DFT results

## ZrNiBi in F-43m, (100) surface, ending in half a plane of Ni over ZrBi
DFT (r2SCAN) results
isotropic part of the surface stress tensor (positive for tension): 1.2 N/m

## tetragonal NdOs4B4(100) in P4_2/n, tetragonal, terminated by half a plane of Nd, with Os beneath
DFT (r2SCAN) results
isotropic part of the surface stress tensor (positive for tension): 0.2 N/m